Simulation summary

When the antiphase boundary on (110) in BAs (space group F-43m) (after sliding sideways from the ideal structure) is calculated with DFT-r2SCAN (remark: not checked against measurements), the planar fault energy is 314 mJ/m².
We ran DFT-PBEsol on Hf0.5Zr0.5O2:Ca (Pca2₁, 3.12% cation-site substitution, 1.56% of O sites vacant for charge balance) (film orientation (111), -3% biaxial strain, Zr16Hf15CaO63 simulation cell, one quasi-random structure) (remark: not checked against measurements) and found that its εr^S (static, mean) is 24.2, its out-of-plane static dielectric constant at fixed strain is 26.3, its mean optical dielectric constant is 5.27, its static dielectric constant along the long a axis at fixed strain is 19.9, its clamped static relative permittivity along b is 24.4 and its εcc(0) at fixed strain, c being the polar axis is 28.1.
We ran r2SCAN+rVV10 on H2S adsorbed on α-quartz SiO2(10-10) with 7.6 vicinal silanols per nm² (coverage 0.76 per nm², intact) (remark: this method missed its lab check) and found that its energy of adsorption, negative when adsorption is favorable is -0.38 eV.
When Pca2₁ ZrO2 ((111) film, ε_biax = -3%, homogeneous ferroelectric switching, oxygen-crossing path, Pbcm intermediate structure) is calculated with DFT-PBEsol (remark: the same calculation in r2SCAN+rVV10 missed its lab check; real films switch at far lower fields), the intrinsic Ec from the steepest slope of the path (forward) is 12.4 MV/cm and the backward intrinsic coercive field (maximum-slope estimate from the switching path) is 12.4 MV/cm.